We ran HSE06 + SOC on conduction-band electrons in CuSi2P3 (No. 44) and found that its Seebeck coefficient (1e+18 cm⁻³ doping, 900 K) is -57 uV/K, its Seebeck coefficient (1e+19 cm⁻³ doping, 900 K) is -122 uV/K, its Seebeck coefficient (1e+20 cm⁻³ doping, 900 K) is -224 uV/K and its Seebeck coefficient (1e+21 cm⁻³ doping, 900 K) is -103 uV/K.
When Al5Sc3O12 (No. 230) (temperature: 600 K) is calculated with r2SCAN, the ω at 50% κph accumulation (100 nm grains) is 76 1/cm and the ω at 90% κph accumulation (100 nm grains) is 394 1/cm.
When Cd5Te4S (R3m) (at 300 K) is calculated with r²SCAN+rVV10, the lattice component of thermal conductivity (κl) is 3.1 W/m-K, the κL (isotopically pure) is 3.1 W/m-K, the κ_lat (grain size 100 nm) is 1.7 W/m-K, the lattice thermal diffusivity is 2.5 mm²/s, the CV is 1.23 MJ/(m³ K) and the heat-capacity-weighted anharmonic linewidth-to-frequency ratio in percent is 3.1.
We ran HSE06 + SOC on CuHg2AlS4 (I-4) and found that its undoped a-axis Seebeck coefficient at 900 K is -534 uV/K and its intrinsic c-axis thermopower at 900 K is -503 uV/K.